DFT results

Crystal & Case & Functional & Remark & Quadrupole coupling eQVzz/h of ²⁵Mg [MHz] & Net spin on the atom (in its Voronoi cell) [electrons] \\
\hline
periclase (MgO) & boron substitutional on magnesium next to a missing magnesium atom (BMg–VMg), charge 0, spin 1/2, about Cs symmetry, nucleus: Mg with 6 O at 2.00 to 2.23 Å, 2.23 Å from the atom with the most spin & PBEsol on HSE06 geometries & HSE06, which gave the structure, may spread the hole too far & 2.25 & 0.005 \\